Simulation summary

Task: estimate the PBE+D3(BJ) result for MgTe in Fm-3m (+2% uniaxial strain along [111]).
Answer: energy relative to the unstrained cell 2.485 meV/atom and uniaxial stress, positive in tension 1.589 GPa

Task: estimate the PET-OMat-S (machine-learned potential) result for ZrTa3C4 in C2/m (+1% biaxial strain parallel to (001)).
Answer: energy relative to the unstrained cell 4.369 meV/atom and mean in-plane stress, positive in tension 5.901 GPa